First-principles data

We ran rev-vdW-DF2 on a sheet of YLiI4 (P2/m) (1 layer) and found that its ionisation energy is 6.47 eV.
When a (11-20) film of Ga4N3P (about 8 Å thick (on the ordered crystal's own axes), with As for the outermost P) is calculated with hybrid DFT (HSE06), the ionisation energy is 5.17 eV.
When a sheet of ordered Sn0.5Ge0.5S0.5Se1.5 (Cm) (1 layer) is calculated with DFT (LDA) (remark: doubtful), the ionisation energy is 5.77 eV.
When the Zn3S2Se(11-20) surface (P3m1) (7.7 Å film) is calculated with HSE06@PBE, the ionisation energy is 6.69 eV.